| Formula | Space group | Case | Method | Average distance between Al and its 10 nearest neighbours [Å] |
|---|---|---|---|---|
| orthorhombic ordered CoAl$_{0.5}$Ga$_{0.5}$Ge | Pmc2$_1$ | 1/1 superlattice | r2SCAN meta-GGA | 2.642 |